We ran DFT (r2SCAN) on B2MnW2 (P4/mbm, no. 127) and found that its formation energy is -0.4 eV/atom.
When Bi4CuPr2 (P-4m2, no. 115) is calculated with r²SCAN+rVV10, the formation energy is -0.7 eV/atom.
When Co2NiGe2 (Pmma) is calculated with revTPSS, the density is 8.84 g/cm³ and the states at Fermi level is 0.56 per eV per atom.
When Ge2Te3 (P-31m) is calculated with r²SCAN+U+rVV10, the volume is 29 Å³/atom.
We ran DFT (r2SCAN) on Co2Ga3Ti3 (P-62m, no. 189) and found that its largest atomic moment is 0.90 μB, its magnetisation is 0.00 T, its size of the spin polarisation at Fermi level is 0.00 % and its lead of parallel spins over the best other order is -31 meV per magnetic atom.
When monoclinic Cr3S4 is calculated with DFT (r2SCAN), the formation energy is -1.0 eV/atom. In the lab, it shows a formation enthalpy of -599.2 kJ/mol, or -0.8872 eV/atom (brezinaite, 298.15 K).
We ran DD-r²SCANH with spin-orbit coupling on Cu3HgI3 (C2/m, no. 12) and found that its excess of the least direct gap over the band gap by DD-r2SCANH is 0.09 eV.
We ran r²SCAN+rVV10 on BeCd4Te5 (I-4, no. 82) and found that its magnetic moment is 0.0 μB/atom.